{"formula": "near-interfacial H_i defect in an a-ZrO2/a-Al2O3 stack", "case": "2.2 Å into the amorphous Al2O3 from interface 1, bonded to 1 O at charge +1, bonded to 1 Al at charge -1", "xc": "TASK", "remark": "one site in one model; a metastable level in HSE06; the H stays a proton, with its electrons on the stack's own atoms; the same calculation in HSE06 missed its lab check", "thermodynamic charge-state transition energy (+1/0) measured from the valence band top of amorphous ZrO2 [eV]": 4.38, "thermodynamic charge-state transition energy (0/-1) measured from the valence band top of amorphous ZrO2 [eV]": 3.46}